Computed values

crystal & case & functional & remark & result \\
\hline
Lu- and Ta-codoped o-HfO2 (Pca2₁), Lu at 3.12% and Ta at 3.12% of the cation sublattice & 0 GPa, one Hf30LuTaO64 quasirandom supercell, spatially uniform +P to −P switching, tetragonal pathway & DFT-LDA & not checked against measurements & activation barrier for ferroelectric switching 74.6 meV per formula unit; energy difference between the reversed and initial states at fixed dopant positions -1.0 meV per formula unit; spontaneous polarization Ps (half the switched charge along c) 56.8 μC cm⁻² \\
polar Pca2₁ ZrO2 containing Y on 6.25% of cation sites together with compensating O-site vacancies on 1.56% of O sites & Zr30Y2O63 SQS (one configuration), (111) film strained biaxially by -2%, collective polarization reversal, anions crossing the cation planes, Pbcm-mediated & r2SCAN meta-GGA & not checked against measurements & activation barrier for ferroelectric switching 132.0 meV per formula unit; energy difference between the reversed and initial states at fixed dopant positions 7.6 meV per formula unit; spontaneous polarization Ps (half the switched charge along c) 67.0 μC cm⁻² \\
polar orthorhombic (Pca21) ZrO2 & (001) film at -2% biaxial strain, uniform polarization reversal with the polar and spacer layers swapping roles & DFT (PBEsol) & not checked against measurements & activation barrier for ferroelectric switching 43.5 meV per formula unit; spontaneous polarization Ps (half the switched charge along c) 61.0 μC cm⁻² \\
wurtzite Al0.75Sc0.25N with Zr on 6.25% of the cation sites and compensating vacancies on 2.08% of the cation sites & stress-free, one quasi-random Al32Sc12Zr3N48 cell, uniform polarization reversal through the layered hexagonal structure & DFT (PBEsol) & not checked against measurements & activation barrier for ferroelectric switching 57.5 meV per formula unit; energy difference between the reversed and initial states at fixed dopant positions 8.6 meV per formula unit; spontaneous polarization Ps (half the switched charge along c) 99.1 μC cm⁻² \\